Compound & Functional & Remark & Distance to the nearest H atom (at the easiest hop's saddle) [Å] & Height above the clean surface's outermost atom (at the easiest hop's saddle) [Å] & Bader charge (at the easiest hop's saddle) [e] & Magnitude of its Hirshfeld spin moment (at the easiest hop's saddle) [μB] \\
\hline
a single Mg adatom on Si(111), with one CH3 on each top Si atom & r²SCAN+rVV10 & - & 3.39 & 3.22 & 0.04 & 0.00 \\
single Au adatom on θ-TaN(0001), with a full layer of NH in the places of the next N & rev-vdW-DF2 & an idealized termination & 2.20 & 1.80 & -0.48 & 0.00 \\
single Rh adatom on diamond(111), with one H on each top C atom & r²SCAN+rVV10 & - & 1.57 & 1.03 & 0.03 & 0.89 \\
isolated Ir adatom on H-covered Ru(0001) (1 ML H, fcc sites) & r²SCAN+rVV10 & - & 2.42 & 0.92 & -0.16 & 1.17 \\